Simulation summary

Al₀.₄₃₇₅In₀.₅₆₂₅As/Cd₀.₄₃₇₅Zn₀.₅₆₂₅Se heterojunction on InP(110)
functional: HSE06 + spin-orbit coupling
remark: this method failed a lab check: barrier for electrons
conduction-band edge of Cd0.4375Zn0.5625Se above that of Al0.4375In0.5625As: -0.274 eV

Al0.625Ga0.375N/Al0.875Ga0.125N on AlN(0001)
functional: HSE06 + spin-orbit coupling
conduction-band edge of Al₀.₈₇₅Ga₀.₁₂₅N above that of Al₀.₆₂₅Ga₀.₃₇₅N: 0.390 eV
calculated Eg(Al₀.₆₂₅Ga₀.₃₇₅N): 4.692 eV
calculated Eg(Al₀.₈₇₅Ga₀.₁₂₅N): 5.327 eV

Si0.25Ge0.65625Sn0.09375/Ge on Ge(110)
functional: HSE06 + spin-orbit coupling
conduction-band edge of Ge above that of Si₀.₂₅Ge₀.₆₅₆₂₅Sn₀.₀₉₃₇₅: 0.010 eV
valence-band edge of Si₀.₂₅Ge₀.₆₅₆₂₅Sn₀.₀₉₃₇₅ above that of Ge: -0.026 eV
calculated Eg(Si₀.₂₅Ge₀.₆₅₆₂₅Sn₀.₀₉₃₇₅): 0.732 eV
calculated Eg(Ge): 0.716 eV

GaP₀.₆₈₇₅As₀.₃₁₂₅/Ga₀.₈₇₅In₀.₁₂₅P heterojunction on GaP(001)
functional: HSE06 + spin-orbit coupling
conduction-band edge of Ga0.875In0.125P above that of GaP0.6875As0.3125: -0.024 eV
valence-band edge of GaP0.6875As0.3125 above that of Ga0.875In0.125P: 0.191 eV
calculated Eg(GaAs₀.₃₁₂₅P₀.₆₈₇₅): 1.939 eV
calculated Eg(In₀.₁₂₅Ga₀.₈₇₅P): 2.106 eV

In0.625Ga0.375P/AlAs0.6875P0.3125 on GaAs(001)
functional: HSE06 + spin-orbit coupling
conduction-band edge of AlAs₀.₆₈₇₅P₀.₃₁₂₅ above that of In₀.₆₂₅Ga₀.₃₇₅P: -0.031 eV
valence-band edge of In₀.₆₂₅Ga₀.₃₇₅P above that of AlAs₀.₆₈₇₅P₀.₃₁₂₅: 0.216 eV
calculated Eg(In₀.₆₂₅Ga₀.₃₇₅P): 1.745 eV
calculated Eg(AlAs₀.₆₈₇₅P₀.₃₁₂₅): 1.930 eV

Ga₀.₁₈₇₅Al₀.₈₁₂₅P/AlP₀.₈₇₅As₀.₁₂₅ heterojunction on GaP(001)
functional: HSE06 + spin-orbit coupling
conduction-band edge of AlP0.875As0.125 above that of Ga0.1875Al0.8125P: -0.121 eV
valence-band edge of Ga0.1875Al0.8125P above that of AlP0.875As0.125: -0.014 eV
calculated Eg(Al₀.₈₁₂₅Ga₀.₁₈₇₅P): 2.208 eV
calculated Eg(AlAs₀.₁₂₅P₀.₈₇₅): 2.074 eV

InAs/Al₀.₃₇₅In₀.₆₂₅P heterojunction on InP(110)
functional: HSE06 + spin-orbit coupling
conduction-band edge of Al0.375In0.625P above that of InAs: 0.694 eV
valence-band edge of InAs above that of Al0.375In0.625P: 0.704 eV
calculated Eg(InAs): 0.375 eV
calculated Eg(In₀.₆₂₅Al₀.₃₇₅P): 1.772 eV

β-Al₀.₅In₀.₂₅Ga₁.₂₅O₃/β-Ga₁.₂₅Al₀.₇₅O₃ heterojunction on β-Ga₂O₃(−201)
functional: a dielectric-dependent hybrid + spin-orbit coupling
conduction-band edge of β-Ga1.25Al0.75O3 above that of β-Al0.5In0.25Ga1.25O3: 0.280 eV
calculated Eg(β-Al₀.₅In₀.₂₅Ga₁.₂₅O₃): 5.183 eV
calculated Eg(β-Ga1.25Al0.75O3): 5.731 eV